DFT results

* formation of [Au(C6H4N3)(H2O)] from [Au(H2O)2]⁺ and C6H4N3⁻ in aqueous solution with loss of H2O, ligand, in any protonation state: benzotriazole: LC-ωPBE-D3(BJ)/SMD//B3LYP-D4 with no outer waters (remark: the same calculation in ωB97M-V/SMD missed its lab check; the method's mean absolute error on like measurements is 8.8 log units) log10 K_assoc at T = 25 °C 19.7
* zinc-blende BP (F-43m), Ru on B's site, in the growth that favours it most, with chemical potentials relative to the elements of -0.66 eV for Ru and -0.26 eV for B: r2SCAN with HSE06 band edges (remark: not checked against measurements) ΔE_f(q = +1) with the Fermi energy at the VBM 2.23 eV, ΔE_f(q = 0) with the Fermi energy at the VBM 3.50 eV, ΔE_f(q = -1) with the Fermi energy at the VBM 5.27 eV, ΔE_f(q = -2) with the Fermi energy at the VBM 8.07 eV, defect formation energy E^f for a mid-gap Fermi level 3.21 eV
* gas-phase reaction AlH2 → AlH + H: a collision-limit estimate on CCSD(T)//PBE0-D3(BJ) (remark: not checked against measurements) log10 of an upper bound on the high-pressure rate constant in s⁻¹ at 200 °C -6.8, log10 of an upper bound on the high-pressure rate constant in s⁻¹ at 300 °C -2.9, log10 of an upper bound on the high-pressure rate constant in s⁻¹ at 400 °C -0.2
* bare Ru(0001) surface, reaction Ru(EtCp)(NC4H4) → C11H12NRu* + H* (by C-H scission; Ru(EtCp)(NC4H4) = (ethylcyclopentadienyl)(pyrrolyl)ruthenium) at a full inhibitor layer of (dimethylamino)trimethylsilane (bound by SiMe3(NMe2) → SiC5H14N* + ½ H2; 1.9 per nm²), supercell area of 1.57 nm²: optB88-vdW//r2SCAN+rVV10 (remark: not checked against measurements; the inhibitors move aside, over an unknown barrier; the top may be a constrained point on the way into the layer) apparent barrier (transition state vs. separated reactants) -0.40 eV, increase in TS energy caused by the inhibitor, relative to the uninhibited surface, each at its best site 2.53 eV
* sinoite (Si2N2O), Si vacancy defect, charge -3, spin 1/2, about C1 symmetry, nucleus: Si with 2 O at 1.67 Å and 2 N at 1.67 to 1.74 Å, part of the defect, 1.67 Å from the atom with the most spin: PBEsol on HSE06 geometries atomic spin population (Voronoi partitioning) 0.011 electrons
* monoclinic HfO2 (P21/c), interstitial Ta, charge -2, spin 1/2, about C1 symmetry, nucleus: Ta with 5 O at 2.12 to 2.22 Å and 3 Hf at 2.56 to 2.84 Å, part of the defect and with the most spin: r2SCAN on HSE06 geometries (remark: this charge is never the stable one) atomic spin population (Voronoi partitioning) 0.487 electrons
* Cu (Fm-3m), solute Ag on the (100) surface, unreconstructed, with the step along [011], on the vicinal (9 -1 1) surface with terraces 11.4 Å wide, one Ag per 7.6 Å of step, relative to Ag in place of a top-layer Cu atom in the terrace's middle: r2SCAN+rVV10 on rescaled PBEsol geometries (remark: not checked against measurements) E_site (solute replacing Cu at the step edge) -0.04 eV, site energy E_site of an impurity substituting for an outermost-layer Cu atom at the bottom of the step 0.23 eV, site energy of the solute adsorbed at the step, with a bulk reservoir for the extra copper atom 0.07 eV, relative energy of the adatom-on-terrace configuration (additional Cu atom taken at the bulk energy per atom) 0.50 eV
* a 4-layer stack of MoSe2 in AbA CaC BcB CbC stacking, sites lettered from the bottom, anions in capitals: rev-vdW-DF2 (remark: not checked against measurements) difference in mean electrostatic potential at the atomic sites (layer 2 minus layer 1, counted from the bottom) 63.6 mV, difference in mean electrostatic potential at the atomic sites (layer 3 minus layer 2, counted from the bottom) 53.3 mV, difference in mean electrostatic potential at the atomic sites (layer 4 minus layer 3, counted from the bottom) -9.2 mV
* reaction Mo((CH3)3CN)2Cl2* + AlH3* → Mo((CH3)3CN)2Cl* + AlH3Cl* on Mo(110): optB88-vdW//rev-vdW-DF2 (remark: the same calculation in rev-vdW-DF2 missed its lab check; a lower path, on which other bonds change too, may exist; the barrier may be far too high, as the path may not begin at the reactant's lowest pose) activation energy relative to the separately adsorbed reactants 0.81 eV
* Ag (Fm-3m), Ir solute–vacancy exchange jump into a neighboring Ag site, d = 2.9 Å, Δ(x, y, z) = (0, 0.5, 0.5) in fractional coordinates: RPBE + a wind-force scattering model (remark: the same calculation in r2SCAN missed its lab check) wind effective charge–resistivity product K for current along the hop direction (negative if the atom is pushed with the electrons) -556 μΩ cm
* bare W(110) surface, reaction Hf(OtBu)4 → Hf(OtBu)3* + OtBu* (Hf(OtBu)4 = tetrakis(tert-butoxo)hafnium) at a full inhibitor layer of acetylacetone (enol) (bound by Hacac → C5H7O2* + ½ H2; 2.7 per nm²), at a gas pressure of 10 Pa, in a 1.48 nm² simulation cell: transition-state theory on rev-vdW-DF2//r2SCAN+rVV10 (remark: not checked against measurements; from a constrained structure, not a true saddle; the final products' energy is unknown; the inhibitors move aside, over an unknown barrier; with estimated vibrations) log10 of the site-normalised net rate (s⁻¹) at 150 °C, parallel reactions not considered -57.0, log10 of the site-normalised net rate (s⁻¹) at 250 °C, parallel reactions not considered -47.5, log10 of the site-normalised net rate (s⁻¹) at 350 °C, parallel reactions not considered -41.0
* gaseous In(NMe2)3⁺, doublet, cation of: tris(dimethylamido)indium: ωB97X-D3(BJ) stockholder (Hirshfeld) charge on In 0.75 e, minimum Hirshfeld charge of any NMe2 ligand -0.07 e, most positive Hirshfeld fragment charge of a dimethylamido (NMe2) ligand 0.39 e, Hirshfeld spin density on In 0.01, Hirshfeld spin population per dimethylamido ligand (lowest value) 0.01, max Hirshfeld ρ_spin (one NMe2 ligand) 0.97
* the reaction CCHCC* → CCHC* + C* on Rh(211): r2SCAN+rVV10//rev-vdW-DF2 (remark: the same calculation in rev-vdW-DF2 missed its lab check; the slab's lower magnetic state isn't used) activation barrier relative to the adsorbed reactant 0.92 eV
* aqueous cleavage of the Si-O bond of Si(OH)-O at a corner of the cage Si4O6, whose other corners bear H (a cluster model of SiO2) by HF2⁻, explicit solvation by 3 further H2O, 1 mol dm⁻³ etchant, by an associative mechanism: ωB97M-V/SMD//B3LYP-D4 (remark: this method missed its lab check) gas-phase electronic contribution to the activation free energy at 25 °C -103.5 kJ/mol, solvation contribution to the Gibbs free energy of activation (implicit solvent, 25 °C) 67.9 kJ/mol, ΔZPE‡ at 25 °C 11.4 kJ/mol, thermal enthalpy contribution to the Gibbs free energy of activation at 25 °C 1.1 kJ/mol, −TΔS‡ at 25 °C 52.0 kJ/mol
* reaction IrCl(CO)3(g) + 1/6 (CH3)2NNH2(g) → Ir(s) + 1/3 HCN(g) + 3 CO(g) + HCl(g): ωB97M(2) with measured sublimation enthalpies (remark: the same calculation in ωB97M-V missed its lab check) enthalpy of reaction at 298 K 2.14 eV
* amorphous Ga-Zn mixed oxide with a molar Ga-to-Zn ratio of 5:1, O atom (bonded to 3 Ga; 3.71 Å from the defect) at interstitial H (charge -1; as a hydroxyl; nearest metals Ga at 2.3 Å, Zn at 2.4 Å, Ga at 2.5 Å, Ga at 2.6 Å and Ga at 2.7 Å): r2SCAN (remark: such values missed their lab check; a learned potential made the glass; metals trap two of the electrons, and in HSE06 such forms are almost never as stable as charge +1; includes a lasting rearrangement of the glass) ¹⁷O quadrupolar coupling constant C_Q 5.65 MHz, quadrupolar asymmetry 0.59
* substrate-free ZrO2 film 8 cation layers thick, cut parallel to the (100) plane of the tetragonal P42/nmc crystal, planes indexed using lattice constants 3.6, 3.6, 5.2 Å, after adsorption of 1 NH3 on each face of the 37 Å² cell: r2SCAN+rVV10 (remark: not checked against measurements; it may have no barrier to the lower form; sensitive to the arrangement of H; only metastable) ECN of cation layer 1 from the higher-vacuum-level face 5.7, ECN of cation layer 2 from the higher-vacuum-level face 6.3, ECN of cation layer 3 from the higher-vacuum-level face 7.1, ECN of cation layer 4 from the higher-vacuum-level face 6.7, ECN of cation layer 5 from the higher-vacuum-level face 6.8, ECN of cation layer 6 from the higher-vacuum-level face 6.4
* amorphous In-Ga-Zn oxide (In:Ga:Zn = 1:3:2), O atom (bonded to 1 In, 1 Ga and 1 Zn at 1.84 to 2.05 Å), defect-free, quenched sample 5: LAK on r2SCAN geometries (remark: such values missed their lab check; a learned potential made the glass; the sign means little, as η is near 1) ¹⁷O quadrupolar coupling constant C_Q 4.28 MHz
* alpha-cristobalite SiO2 (101) surface bearing 4.9 F per square nanometre, ligand transfer F* + Hhfac → hfac* + HF, which hands hfac to a top Si atom (originally bonded to 3 O and 1 F), cell area 1.63 nm²: transition-state theory on rev-vdW-DF2//r2SCAN+rVV10 (remark: r2SCAN+rVV10 missed its lab check on barriers; the products lie above the transition state) common logarithm of the reaction frequency per free site in s⁻¹ at 150 °C, gas supplied at 1 Torr -12.2, common logarithm of the reaction frequency per free site in s⁻¹ at 250 °C, gas supplied at 1 Torr -10.1, common logarithm of the reaction frequency per free site in s⁻¹ at 350 °C, gas supplied at 1 Torr -8.6, log10 k (k in s⁻¹) at 150 °C, starting from the adsorbed state -3.4, log10 k (k in s⁻¹) at 250 °C, starting from the adsorbed state -0.6, log10 k (k in s⁻¹) at 350 °C, starting from the adsorbed state 1.3
* gaseous Hf(NMe2)3(NEtMe), name: tris(dimethylamido)(ethylmethylamido)hafnium: binary-encounter-Bethe (BEB) theory on Hartree-Fock orbitals with an ωB97M-V threshold (remark: not checked against measurements; Hartree-Fock's electronic state may differ from DFT's) total electron impact ionisation cross-section at 8 eV 0.208 Å², total electron impact ionisation cross-section at 10 eV 1.29 Å², total electron impact ionisation cross-section at 12 eV 2.67 Å², total electron impact ionisation cross-section at 15 eV 5.83 Å², total electron impact ionisation cross-section at 20 eV 13.7 Å², total electron impact ionisation cross-section at 30 eV 25.7 Å²
* ZrSi (Cmcm), off-center Cl on Zr's site: RPBE + defect scattering theory (remark: not checked against measurements) orientationally averaged specific residual resistivity (dilute limit) 56.5 μΩ cm per at.%
* Rh2Si (Pnma), interstitial Rh, in an interstitial hole (non-split), lowest formation energy among the sites found: RPBE + dilute-defect thermodynamics with r2SCAN vibrations (remark: not checked against measurements) log10 of the equilibrium defect site fraction (per lattice site) at 400 °C, on-stoichiometry -25.2, log₁₀ of the thermal-equilibrium defect concentration per lattice site at 400 °C for an 0.2 at.% Rh excess -22.8, log₁₀ of the thermal-equilibrium defect concentration per lattice site at 400 °C for an 0.2 at.% Si excess -29.9
* amorphous indium gallium zinc oxide with an atomic ratio of In:Ga:Zn = 2:1:3, Ga atom (bonded to 4 O at 1.83 to 1.88 Å), defect-free, melt-quenched sample 1: HSE06 on r2SCAN geometries (remark: such values missed their lab check; a learned potential made the glass) ⁷¹Ga quadrupolar coupling constant C_Q -20.4 MHz
* diamond cubic Si (Fd-3m), Mn on Si's site, net spin 4 μB at charge -1 and 5 μB at charge -2: HSE06 (remark: such energies were too low in their lab check) vertical emission energy for radiative electron capture at charge state -1 0.05 eV, Franck-Condon photoionization energy for electron release from charge -2 0.25 eV, vertical emission energy for radiative hole capture at charge state -2 0.89 eV, vertical photoionization energy for hole emission from charge state -1 1.09 eV